According to RPBE//r2SCAN+rVV10, the reaction Ga-O-H* + Ti(OMe)4 → Ga-O-Ti(OMe)3* + MeOH (next cycle's ligand exchange; following O-H* + GaMe3 → O-GaMe2* + CH4 and then O-GaMe2* + H2O → O-GaMe(OH)* + CH4 and then O-GaMe(OH)* + H2O → O-Ga(OH)2* + CH4; the grafted Ga is bonded to one O and one OH of the surface) on α-cristobalite SiO2(101) surface with 4.9 single silanol groups/nm² (computational cell spanning 1.63 nm^2) (remark: r2SCAN+rVV10 missed its lab check on barriers; other bonds change too; the reference surface relaxed to a lower form; the starting fragment isn't quite the equation's) has an activation energy Ea measured from the adsorbed state of 0.31 eV and an overall energy barrier including desorption (largest rise from any state to a subsequent one) of 0.42 eV.

At the r2SCAN+rVV10 level, the etch step (*Ge)GeBr3 + H(g) → *Ge• + GeHBr3(g) (H• breaking the last Ge-Ge back bond) on mono-H-terminated Ge(111), one H per top-layer Ge (in-plane supercell area: 1.25 nm2) (remark: this method missed its lab check on barriers; no saddle was found; semilocal DFT tends to lower or remove radicals' barriers) shows a transition-state energy relative to the initial state of the path of 0.00 eV and an overall barrier including desorption (largest rise from any state to a later one) of 0.39 eV.

At the r2SCAN+rVV10 level, the reaction N-H* + Ni(iPr-amd)2 → N-Ni(iPr-amd)* + HiPr-amd (first ligand exchange; iPr-amd = N,N'-diisopropylacetamidinato) on β-Si3N4(0001) terminated with 6.0 NH2 and 6.0 NH groups per nm² (1.50 nm² simulation cell) (remark: this method missed its lab check on barriers; a higher saddle may lie on the way; a spin crossing wasn't calculated) shows an Ea from the adsorbed state of 0.66 eV, a ΔE‡ measured from the infinitely separated reactants of -0.41 eV and a backward barrier from the adsorbed products of 0.10 eV.